Calculations on KTl2UCl8 (P2/m) with r²SCAN+rVV10 yield an electron effective mass of 20.00 m_e.

With r²SCAN, we obtain for Ga4Ag2Sc3 (C2/m, #12) (remark: metallic, and in good metals electrons carry most of the heat) a bulk over shear modulus of 1.72, a longitudinal sound speed of 5.04 km/s, a transverse sound speed of 2.88 km/s, a mean sound speed of 3.20 km/s, a Debye temperature of 362 K and a minimum lattice thermal conductivity of 0.87 W/(m K).

With r²SCAN, we obtain for WNa5O6 (C2/m, #12) a nearest neighbours (W–O) of 1.93 Å and a nearest neighbours (Na–O) of 2.28 Å.

Calculations on UMnI6 (P-31m, #162) with r²SCAN+U+rVV10 yield a nearest neighbours (Mn–I) of 2.92 Å and a nearest neighbours (U–I) of 3.01 Å.

With r²SCAN, we obtain for GaZnRhMn (F-43m, #216) a unscreened plasma energy of free electrons of 5.98 eV, a lowest plasmon of 14.38 eV, a sunlight absorbed by an opaque piece of 44 %, a daylight through a 10 nm film of 37 % and a mean interband ε2 from 800 to 2500 nm of 12.

With r²SCAN, we obtain for Ru2Y5Sb (I4/mcm, #140) a quadrupole coupling size (Sb) of 3.33 MHz and a highest NQR line (Sb) of 0.998 MHz.

With r²SCAN, we obtain for Pt2Rh4V (C2/m, #12) a permittivity at 633 nm (ε1) of -31 and a permittivity at 633 nm (ε2) of 41.

Calculations on Ir2Rh2Ni3 (C2/m, #12) with r²SCAN yield a magnetic moment of 0.39 μB/atom.

Calculations on AlNiTa2 (P4mm, #99) with r²SCAN yield a bulk modulus of 193 GPa.

With r²SCAN, we obtain for RuTiAs (Ima2, #46) a mean Bader basin volume (Ti) of 10.0 Å³, a mean Bader basin volume (Ru) of 16.9 Å³ and a mean Bader basin volume (As) of 17.6 Å³.

Calculations on Rb3SrCd2F9 (P-3m1) with r²SCAN shifted to the HSE06 gap yield a refractive index at long wavelengths of 1.47, an electronic permittivity of 2.15, a refractive index at 589 nm of 1.47, a birefringence at long wavelengths of 0.001, a birefringence at 589 nm of 0.001 and a Abbe number of 82.

Calculations on orthorhombic TiTb2O5 with r²SCAN shifted to the HSE06 gap yield a refractive index at long wavelengths of 1.98, an electronic permittivity of 3.91, a refractive index at 589 nm of 2.01, a birefringence at long wavelengths of 0.021, a birefringence at 589 nm of 0.023 and a Abbe number of 38.

Calculations on Ga7Zn2Mg (Cmmm, #65) with r²SCAN yield a field gradient Vzz (Mg) of 0.23 ×10²¹ V/m², a field gradient's asymmetry (Mg) of 0.83, a quadrupole coupling size (Mg) of 1.09 MHz, a highest NQR line (Mg) of 0.297 MHz, a field gradient Vzz (Zn) of 2.63 ×10²¹ V/m² and a field gradient's asymmetry (Zn) of 0.08.

Calculations on LiVOsGe (F-43m) with r²SCAN yield a distance to the next valence band of 0.00 eV.

Calculations on Sn2Pd2TiZr (Pm, #6) with HSE yield a theoretical band gap of 0.69 eV.

Calculations on Co4MoTa (F-43m, #216) with r²SCAN yield a sizes of spin moments (with spin-orbit coupling, Mo) of 0.82 μB, a sizes of spin moments (with spin-orbit coupling, Co) of 1.79 μB and a net spin moment (with spin-orbit coupling) of 7.56 μB per formula unit.

With r²SCAN, we obtain for tantalum pentoxide (P2/m, #10) an electrons per atom (filled shells, Ta 5d) of 2.3, a band centre from the valence band top (filled shells, Ta 5d) of -4.26 eV, an electrons per atom (filled shells, O 2p) of 4.9 and a band centre from the valence band top (filled shells, O 2p) of -2.88 eV.

Calculations on C18H24N6NiS4 (C2, #5) with r²SCAN+rVV10 yield a mean Bader basin volume (N) of 12.4 Å³, a mean Bader basin volume (H) of 6.3 Å³, a mean Bader basin volume (Ni) of 14.2 Å³, a mean Bader basin volume (C) of 9.8 Å³ and a mean Bader basin volume (S) of 25.9 Å³.

With r²SCAN+rVV10, we obtain for NbSeCl (R3m, #160) an electron density of states mass of 2.5 m_e, an effective density of conduction states at 300 K of 1e+20 per cm³, a distance to the next conduction band of 0.50 eV, a hole mass of 1.2 m_e, a hole density of states mass of 1.2 m_e and an effective density of valence states at 300 K of 3.2e+19 per cm³.

Calculations on Tc2AgCsO8 (C2/m, #12) with r²SCAN yield a theoretical band gap of 2.25 eV.

With r²SCAN+rVV10, we obtain for PbNa4Ge2Se6 (C2, #5) a mean Bader basin volume (Na) of 9.8 Å³, a mean Bader basin volume (Pb) of 26.5 Å³, a mean Bader basin volume (Ge) of 16.4 Å³ and a mean Bader basin volume (Se) of 38.5 Å³.

Calculations on Ni2MnIrO8 (Cmmm) with r²SCAN+U yield a mean interband ε2 from 800 to 2500 nm of 15.

Calculations on FeCaP2O7 (P-1, #2) with r²SCAN+U yield an elastic constant (C24) of -5.4 GPa, an elastic constant (C25) of 6.0 GPa, an elastic constant (C26) of -2.1 GPa, an elastic constant (C34) of -3.1 GPa, an elastic constant (C35) of -13.8 GPa and an elastic constant (C36) of -8.5 GPa.

Calculations on Ca2Cu3AlSi4 (P-4m2) with r²SCAN yield an electrons per atom (filled shells, Cu 3d) of 9.7, a band centre from the Fermi level (filled shells, Cu 3d) of -3.88 eV, an electrons per atom (filled shells, Al 3p) of 2.3, a band centre from the Fermi level (filled shells, Al 3p) of -4.64 eV, an electrons per atom (filled shells, Si 3p) of 3.4 and a band centre from the Fermi level (filled shells, Si 3p) of -3.35 eV.